First-principles data

According to rev-vdW-DF2, Sn2TiSe5Te [P3m1] has a heat of formation of -0.52 eV per atom.

According to LDA, Hf3SnSe7Te [P3m1] (remark: doubtful: it includes the strain energy of another functional's geometry) has a heat of formation of -1.02 eV per atom.

At the HSE06 level, hexagonal Ni2Cu2InBi [P-6m2] shows a volume of 15.2 A^3/atom.

At the PBEsol level, GaAl6P2As5 [Imm2] shows a volume of 22.2 A^3/atom.

According to r2SCAN, trigonal ordered Cd0.75Zn0.25Se0.625Te0.375 [P3m1] (+0.75% shear strain between [0001] and [1-100]) has an energy relative to the unstrained structure of 0.064 meV per atom and a shearing stress of 0.101 GPa.

At the r2SCAN level, orthorhombic dibarium germanate [Ama2] (remark: doubtful) shows a directionally averaged hole effective mass (harmonic mean) of 2.332 m0.

At the LDA level, monoclinic Ru2Pt2PdMn2Ni [C2/m] shows an average DOS within approximately ±0.2 eV of the Fermi level of 1.256 states/eV per atom, a spin polarization near the Fermi level of 32.57 % and a max. atomic spin moment ms of 2.887 μ_B.

According to MS1, monoclinic NbSn2PtS8 [P2/m] has an average DOS within approximately ±0.4 eV of the Fermi level of 0.269 states/eV per atom.